Computed values

1. AgHgZnInSeS<sub>3</sub> (P1, No. 1), bands: hse06, direction: fastest, kelvin: 300, field: 100, length: 50: ensemble Monte Carlo (on r2SCAN's valleys corrected by HSE06) average electron velocity over the first 50 nm at 100 kV/cm 3.32 10⁷ cm/s, electron mobility parallel to the electric field (Monte Carlo) 870 cm2/V·s
2. ordered PtHg<sub>0.25</sub>Zn<sub>0.75</sub> (P4/mmm, No. 123): r2SCAN meta-GGA density ρ 16.27 g/cm^3, formation energy with respect to competing phases 30 meV per atom, E<sub>coh</sub> 3.91 eV per atom, electronic density of states at the Fermi level N(E<sub>F</sub>) 0.23 per eV per atom
3. TiGeO3 (R-3): r2SCANh mean atomic volume 14.6 A^3/atom
4. strontium aluminum vanadium oxide Sr<sub>2</sub>AlVO<sub>6</sub> (Fm-3m, No. 225): r2SCAN meta-GGA incompressibility 191 GPa